Simulation summary

## BaP2Pd3 (#12)
DFT (r2SCAN) results
interband ε2 at 0.5 eV: 70
interband ε2 at 0.75 eV: 44
interband ε2 at 1 eV: 34
interband ε2 at 1.25 eV: 25
interband ε2 at 1.5 eV: 17
interband ε2 at 2 eV: 10

## AgTa2Te4 (#6)
r²SCAN+rVV10 results
interband ε2 at 0.5 eV: 16
interband ε2 at 0.75 eV: 14
interband ε2 at 1 eV: 14
interband ε2 at 1.25 eV: 11
interband ε2 at 1.5 eV: 8.8
interband ε2 at 2 eV: 9.6

## Ba3Pd7Sn2 (#166)
DFT (r2SCAN) results
interband ε2 at 3 eV: 11
interband ε2 at 5 eV: 6.4

## CrMoW4 (#123)
DFT (r2SCAN) results
interband ε2 at 0.5 eV: 51
interband ε2 at 0.75 eV: 38
interband ε2 at 1 eV: 26
interband ε2 at 1.25 eV: 24
interband ε2 at 1.5 eV: 28
interband ε2 at 2 eV: 27